r2SCAN+rVV10 run on tetragonal VZnGa2 (P4/mmm), without spin polarization finished: volume = 13.9 Å³/atom
r2SCAN+rVV10 run on ThMoSi2 (Pnma), (110) surface finished: surface energy = 1.86 J/m2
learned potential, on a structure that it relaxed and DFT didn't run on monoclinic ZrTa3N6(30-1) surface (P2_1/m), slab: large finished: adsorption energy of H by a learned potential, on a structure that it relaxed and DFT didn't = -0.699 eV
r2SCAN+U run on monoclinic potassium gadolinium tungstate finished: energy of formation = -2.70 eV/atom
r²SCAN run on triclinic Ni14Pt2Si16C (P1), without spin polarization finished: volume = 12.3 Å³/atom
r²SCAN run on CdBeS2 (I-42d), (102) surface finished: ionization energy = 6.50 eV
HSE06 run on orthorhombic CdSiN2 (Pmc2_1) finished: computed least direct gap = 2.41 eV
r2SCAN+rVV10 run on PdThTe2 (P3m1) finished: energy of formation = -1.08 eV/atom
HSE06 run on BaSb2B2O7 (R32) finished: computed least direct gap = 4.08 eV, computed band gap with spin-orbit coupling = 3.54 eV
r²SCAN run on hexagonal HoAuIn (P-62m) finished: density = 11.78 g/cm³, energy above competing phases = -62 meV/atom, states at Fermi level = 0.33 per eV per atom
r²SCAN run on Ta2AlC MAX phase(0001) surface (remark: on the Ta side of (0001), next to Ta) finished: barrier to splitting adsorbed NH3 in r2SCAN = 0.69 eV, energy of NH3's fragments side by side in r2SCAN = -2.44 eV, transition-state energy for splitting NH3 in r2SCAN = -0.342 eV
r²SCAN run on CaSb2Te4 (R-3m) finished: density = 5.52 g/cm³, energy above competing phases = 40 meV/atom, cohesive energy = 2.92 eV/atom
r²SCAN run on trigonal SrPdTeO6 (P312) finished: density = 5.47 g/cm³, energy above competing phases = -65 meV/atom, cohesive energy = 4.32 eV/atom
PBEsol run on orthorhombic HfSn2O6 (Pnnm), neutral point defect Va_O, O-rich finished: defect formation energy = 4.19 eV
r²SCAN run on trigonal Y3PtAg2(11-20) surface (P-3m1) finished: work function = 3.33 eV
r²SCAN run on pyrochlore La2Hf2O7 (Fd-3m) finished: depth of the self-trapped hole's level = 1.78 eV, hole self-trapping energy = 0.589 eV